The reaction O-V(NEtMe)3* + H2O → O-V(NEtMe)2(OH)* + HNEtMe (co-reactant's ligand exchange; following O-H* + V(NEtMe)4 → O-V(NEtMe)3* + HNEtMe; the grafted V is bonded to one O of the surface) on α-cristobalite SiO2(101) surface with a single-silanol density of 4.9 nm⁻² (1.63 nm² cell) was studied in RPBE//r²SCAN+rVV10 (remark: not checked against measurements), where its E_ads of the unreacted molecule (negative = bound) equals -0.22 eV, its overall reaction energy, from separated reactants to separated products equals -0.54 eV, its reaction energy at the most stable site found, from separated reactants to separated products equals -0.95 eV, its pre-desorption reaction energy, from separated reactants to adsorbed products equals -0.01 eV and its energy of desorption of the gaseous product equals -0.52 eV.
Within rev-vdW-DF2//r²SCAN+rVV10, the ligand transfer F* + Si(CH3)3(NMe2) → NMe2* + SiF(CH3)3, which hands NMe2 to a top Al atom (originally bonded to 2 O and 2 F) on fluorinated α-Al2O3(0001) with 10.2×10¹⁴ F/cm² (1.37 nm² cell) (remark: not checked against measurements; the starting site has a lower form) is found to have an adsorption energy E_ads prior to reaction, with negative values for exothermic adsorption of -1.35 eV, a net reaction energy including product desorption, relative to the separated reactants of -0.27 eV, an energy of the adsorbed product state with respect to the separated reactants of -0.35 eV and a ΔE_des of the gaseous product of 0.08 eV.
The reaction O-H* + MoO2Cl2 → O-MoO2Cl* + HCl (first ligand exchange) on hydroxylated m-HfO2(-111) with 2.3 terminal OH, 2.3 bridging OH and 2.3 H2O per nm² (1.31 nm² cell) was studied in RPBE//r²SCAN+rVV10 (remark: not checked against measurements; includes a rearrangement of the surface; other bonds change too), where its binding energy of the reactant to the surface (negative if bound) equals -0.07 eV.
Within rev-vdW-DF2//r²SCAN+rVV10, the reaction As(CH3)3(g) → As(CH3)2* + CH3* (dissociative adsorption; As(CH3)2 goes to the Sb atom and CH3 to the Ga atom) at two bonded surface atoms (bare Ga and bare Sb) on bare GaSb(110) (1.58 nm² cell) (remark: not checked against measurements) is found to have an E_ads of the unreacted molecule (negative = bound) of -0.87 eV and a ΔE_rxn from the separated reactants to the product, at the most favourable site found of -0.85 eV.
The etch step (*Ge)GeF3 + HCl(g) → *GeH + GeClF3(g) (HCl breaking the last Ge-Ge back bond; once the site has reacted with 2 HF) on (111) surface of germanium with every outermost atom terminated by a single hydrogen atom (1.25 nm² cell) was studied in HSE06-D3(BJ)//r²SCAN+rVV10 (remark: not checked against measurements), where its adsorption energy ΔE_ads of the unreacted species (more negative = more strongly bound) equals -0.33 eV.
Within HSE06-D3(BJ)//r²SCAN+rVV10, the reaction SiH3(g) + H* → SiH4(g) (abstraction by a radical) at a surface Si atom that is rebonded to a step on H-covered Si(001)-2×1 with rebonded SB steps (4.73 nm² cell) (remark: not checked against measurements; the surface has already gained unpaired spins) is found to have an E_ads of the unreacted molecule (negative = bound) of -0.83 eV.
Within rev-vdW-DF2//r²SCAN+rVV10, the etch step (*N)2(*NH)SiF + HF(g) → (*N)2SiF2···*NH2 (HF adding across the Si-N back bond (to *NH)) on OH/NH-terminated β-Si3N4(0001) (6.0 OH/nm², 6.0 NH/nm²) (1.50 nm² cell) (remark: not checked against measurements; the surface is metastable, as it has a lower form) is found to have an adsorption energy ΔE_ads of the unreacted species (more negative = more strongly bound) of -0.58 eV.